## CH-for-Se substitution in a free-standing octahedral (1T) ZrSe2 monolayer
HSE06 results
remark: such sites, shapes and spins missed their lab check
net spin polarization N_↑ − N_↓ in the +1 charge state: 0.0 μB
net spin polarization N_↑ − N_↓ in the -1 charge state: 0.0 μB

## interstitial Zn near the interface in model 2 of a-SiO2 on a-InGaZnO4, depth of 0.7 Å in amorphous SiO2 from interface 1, 4 O neighbor(s) in charge state +2, 4 O neighbor(s) in charge state 0
HSE06 results
remark: one site in one model
total spin moment in charge state +2: 0.00 μB
shortest bond length of the Zn atom, to O, charge state +2: 1.878 Å
IAO charge of the Zn atom, charge state +2: 1.53 e

## V_As defect in the vicinity of the interface between Al2O3 and the Ga-terminated (001) surface of GaAs, at 1.7 Å into GaAs off interface 1, the cation-terminated GaAs (001) upper face bordering Al2O3, with bonds to 4 Ga
HSE06 results
remark: one site in one model; the defect moves or rebonds away from this site
total spin moment in charge state -2: 1 μB
d(Ga–Ga), shortest across the vacancy in the -2 charge state: 2.45 Å
largest atomic Hirshfeld spin population, on As, charge state -2: 0.18 μB

## nitrogen vacancy with an added hydrogen atom near the interface of Si3N4 deposited on the polar faces of GaN, in the GaN, 1.4 Å away from interface 1 with Si3N4, gallium face (0001)
HSE06 results
remark: one site in one model; the passivant doesn't stay bonded at the defect; the defect moves or rebonds away from this site; its depth differs with its charge
total spin moment in charge state -1: 1 μB
shortest bond length of the H atom, to N, charge state -1: 1.025 Å
IAO charge of the H atom, charge state -1: 0.32 e
largest atomic Hirshfeld spin population, on Ga, charge state -1: 0.25 μB